Calculated properties

compound, case, theory, remark, result
hydroxylated monoclinic HfO₂(001) surface (7.6 bridging OH/nm²), "surface Hf atom (bonded to 7 O, and to N of the adsorbate; 1.3 Å below the adsorbate-free surface's top heavy atom) beside intact adsorbed N2H4, coverage 0.95 per nm²", r2SCAN ΔSCF on r2SCAN+rVV10 geometries, "its lab check passed, but had no case like this; less sure for a transition metal in a compound", ΔEB(Hf 4f7/2) relative to the substrate line 0.23 eV; Hf 4f7/2 initial-state shift vs. the substrate line 0.10 eV; final-state contribution to the Hf 4f7/2 core-level shift relative to the substrate peak 0.13 eV
bare (110) face of InP, "Hf atom (bonded to 3 N and 5 C) of intact adsorbed HfCp(NMe2)3, coverage 0.68 per nm²", HSE06 ΔSCF on r2SCAN+rVV10 geometries, not checked against measurements; less sure for a transition metal in a compound, Hf 4f7/2 core-level shift relative to Hf bonded to 3 N and 5 C in gas-phase HfCp(NMe2)3 0.64 eV
bare GaAs(110), "Hf atom (bonded to 3 N and 5 C) of intact adsorbed HfCp(NMe2)3, coverage 0.74 per nm²", HSE06 ΔSCF on r2SCAN+rVV10 geometries, not checked against measurements; less sure for a transition metal in a compound, Hf 4f7/2 core-level shift relative to Hf bonded to 3 N and 5 C in gas-phase HfCp(NMe2)3 0.60 eV
GaN (10-10) face with all top gallium sites singly occupied by NH₂ and all top nitrogen sites singly occupied by hydrogen, "Hf atom (bonded to 4 Cl, and to 2 N of the surface) of intact adsorbed HfCl4, coverage 1.01 per nm²", r2SCAN ΔSCF on r2SCAN+rVV10 geometries, not checked against measurements; less sure for a transition metal in a compound, ΔBE(Hf 4f7/2) vs. gas-phase HfCl₄ (reference Hf bonded to 4 Cl) -3.16 eV; Hf 4f7/2 initial-state shift vs. Hf bound to 4 Cl in HfCl₄(g) -1.92 eV; final-state term of ΔBE(Hf 4f7/2) vs. gas-phase HfCl₄ (reference Hf bonded to 4 Cl) -1.24 eV
AlN (10-10) face with all top aluminum sites singly occupied by OH and all top nitrogen sites singly occupied by hydrogen, "Hf atom (bonded to 4 N, and to O of the surface) of intact adsorbed Hf(NMe2)4, coverage 1.08 per nm²", r2SCAN ΔSCF on r2SCAN+rVV10 geometries, "not checked against measurements; the surface is metastable, as it has a lower form; at best metastable, as a reacted form is lower; less sure for a transition metal in a compound", Hf 4f7/2 BE shift vs. Hf coordinated by 4 N in a free TDMAH molecule -0.74 eV; initial-state Hf 4f7/2 binding-energy shift with respect to Hf bonded to 4 N in the gas-phase Hf(NMe2)4 molecule 0.11 eV; final-state (screening) contribution to the Hf 4f7/2 core-level shift relative to Hf bonded to 4 N in gaseous Hf(NMe2)4 -0.85 eV
bare Ru(0001) slab, "Hf atom (bonded to O and 7 C, and to 3 Ru of the surface) of intact adsorbed Hf(MeCp)2Me(OMe), coverage 0.63 per nm²", PBEsol ΔSCF on r2SCAN+rVV10 geometries, "not checked against measurements; partly dissociated, with a bond stretched by over 18%; at best metastable, as a reacted form is lower; less sure for a transition metal in a compound", "core-level Hf 4f7/2 binding-energy shift (relative to Hf bonded to O and 11 C in gaseous Hf(MeCp)2Me(OMe), after adding the adsorbate-free surface's work function) -0.14 eV"
bare Pt(111), "Hf atom (bonded to 4 N, and to 2 Pt of the surface) of intact adsorbed Hf(NMe2)4, coverage 0.94 per nm²", PBEsol ΔSCF on r2SCAN+rVV10 geometries, not checked against measurements; less sure for a transition metal in a compound, "ΔBE Hf 4f7/2 + φ (ref. Hf bonded to 4 N in gaseous Hf(NMe2)4, φ of the adsorbate-free surface) 0.84 eV"
"OH-terminated α-Al₂O₃(0001) with terminal and bridging OH densities of 5.1 and 5.1 nm⁻², respectively", "Hf atom (bonded to 4 Cl, and to 2 O of the surface) of intact adsorbed HfCl4, coverage 0.73 per nm²", HSE06 ΔSCF on r2SCAN+rVV10 geometries, not checked against measurements; a bond of the surface opens; less sure for a transition metal in a compound, ΔBE(Hf 4f7/2) vs. gas-phase HfCl₄ (reference Hf bonded to 4 Cl) -0.60 eV
bare β-Ga2O3(010), "Hf atom (in Cl3Hf; bonded to 3 Cl, and to 3 O of the surface) of reacted HfCl4 (split into Cl3Hf (on Ga and O) and Cl (on Ga)), coverage 0.73 per nm²", r2SCAN ΔSCF on r2SCAN+rVV10 geometries, "not checked against measurements; the surface is metastable, as it has a lower form; other products may be lower; less sure for a transition metal in a compound", ΔBE(Hf 4f7/2) vs. gas-phase HfCl₄ (reference Hf bonded to 4 Cl) -2.00 eV; Hf 4f7/2 initial-state shift vs. Hf bound to 4 Cl in HfCl₄(g) -0.93 eV; final-state term of ΔBE(Hf 4f7/2) vs. gas-phase HfCl₄ (reference Hf bonded to 4 Cl) -1.07 eV